ordered Mo0.25W0.75Te2 (Pm, monoclinic); HSE06+D3(BJ); enthalpy of formation: -0.2 eV per atom
PtSiS3 (C2/m, monoclinic); hybrid DFT (HSE06); computed bandgap: 2.7 eV
Ca2Zn2SiGe (P-6m2, hexagonal), neutral Ca vacancy (VCa), 24-atom supercell, elemental reference states; r2SCAN+SOC; E_f: 3.6 eV
Sn7GeSi6 (R3m, rhombohedral); vdW-DF3-opt1; N(E) within ~0.4 eV of EF: 0.159 states/eV per atom
Ti5Nb3C2N6 (Pm, monoclinic), Sn replacing Nb (SnNb) (next to 1 C and 5 N), 1/6 substitution; BEEF-vdW (remark: doubtful: it includes the strain energy of another functional's geometry); energy of substitution: 5.4 eV
In3GaAl2N6 (C2); rev-vdW-DF2 (remark: doubtful: it includes the strain energy of another functional's geometry); enthalpy of formation: -0.6 eV per atom
LaRhIn2 (Cmcm, orthorhombic); HISS; computed bandgap: 0.0 eV
Ag2HgGeSe4 (I-42m, tetragonal), (100) surface plane, 11.8 Å thick; DFT (r2SCAN); electron affinity: 5.1 eV
Hf3TiS4Se4, 2D form; N12; electron affinity: 5.2 eV
NbS2 (P-6m2, hexagonal), 2D form, layer number N = 1; DFT (LDA); cleaving energy: 0.3 J/m2
Ti3WCo2 (P4/mmm, tetragonal), neutral Ti vacancy (VTi) (14-fold site), 24-atom supercell; hybrid DFT (HSE06); N(E) within ~0.4 eV of EF: 0.678 states/eV per atom
CePtBi (F-43m, cubic); DFT-PBEsol; Fermi-surface average of vF: 0.481 10⁵ m/s; spin polarisation of the electronic states near the Fermi level: 83.09 %; largest single-site spin moment (m_max): 0.798 μ_B